Computed values

ZrTc4Ge2 (#136) by RPBE (remark: −0.77 eV on another face) -> RPBE-calculated nitrogen adsorption energy ΔE_N* -1.11 eV
Mg2HgAl2Se6 (#5) by DFT-r2SCAN -> volume 26.3 Å3/atom